the formation of Mo(NH)* and H* from Mo(NH2)* on the Mo/N-terminated β-Mo2N(001) slab was studied in harmonic transition-state theory on optB88-vdW//rev-vdW-DF2 (remark: the same calculation in rev-vdW-DF2 missed its lab check on barriers), where its log10 of the forward rate constant in s⁻¹ (200 °C) equals 1.4, its log10 of the forward rate constant in s⁻¹ (300 °C) equals 3.5 and its log10 of the forward rate constant in s⁻¹ (400 °C) equals 5.0.

Within harmonic transition-state theory on rev-vdW-DF2, the MoF(a) → Mo(a) + F(a) dissociation step on the Mo(321) facet (remark: this method missed its lab check on barriers) is found to have a log10 of the forward rate constant in s⁻¹ (200 °C) of 8.7, a log10 of the forward rate constant in s⁻¹ (300 °C) of 9.3, a log10 of the forward rate constant in s⁻¹ (400 °C) of 9.8 and a log10 of the backward rate constant in s⁻¹ (300 °C, per site at unit coverages) of 7.9.

Within harmonic transition-state theory on rev-vdW-DF2, CH3C(O)2CHC(CH3)O* → acac* + O* on the Ru(10-11) surface (acac: acetylacetonate) (remark: this method missed its lab check on barriers) is found to have a log10 of the forward rate constant in s⁻¹ (200 °C) of 10.8, a log10 of the forward rate constant in s⁻¹ (300 °C) of 11.3, a log10 of the forward rate constant in s⁻¹ (400 °C) of 11.6 and a log10 of the backward rate constant in s⁻¹ (300 °C, per site at unit coverages) of 1.4.

the reaction cyclo[C(CHCH3)CHCHCHCH]* → cyclo[C(CHCH2)CHCHCHCH]* + H* on Ir(111) was studied in harmonic transition-state theory on r2SCAN+rVV10//rev-vdW-DF2 (remark: the same calculation in rev-vdW-DF2 missed its lab check on barriers), where its log10 of the forward rate constant in s⁻¹ (200 °C) equals 6.8, its log10 of the forward rate constant in s⁻¹ (300 °C) equals 7.9, its log10 of the forward rate constant in s⁻¹ (400 °C) equals 8.6, its log10 of the backward rate constant in s⁻¹ (300 °C, per site at unit coverages) equals 5.8 and its log10 of the reaction probability per collision from the gas (300 °C) equals 0.0.

the surface step RhCl(CO)2* + H* → Rh(CO)2* + HCl* on an Rh(111) slab carrying 6.0 preadsorbed H atoms per nm² (simulation cell of 1.01 nm² in the surface plane) was studied in harmonic transition-state theory on RPBE//rev-vdW-DF2 (remark: only an estimate, as no saddle converged; may be too fast, as any rise to the separated fragments isn't counted), where its log10 of the forward rate constant in s⁻¹ (200 °C, per site at unit coverages) equals 3.5, its log10 of the forward rate constant in s⁻¹ (300 °C, per site at unit coverages) equals 5.5 and its log10 of the forward rate constant in s⁻¹ (400 °C, per site at unit coverages) equals 7.0.

the elementary step CH2CH* → CH2* + CH* on Si-terminated PtSi(011) (b < a < c setting) was studied in harmonic transition-state theory on r2SCAN+rVV10//rev-vdW-DF2 (remark: the same calculation in rev-vdW-DF2 missed its lab check on barriers), where its log10 of the forward rate constant in s⁻¹ (200 °C) equals -11.2, its log10 of the forward rate constant in s⁻¹ (300 °C) equals -7.2 and its log10 of the forward rate constant in s⁻¹ (400 °C) equals -4.4.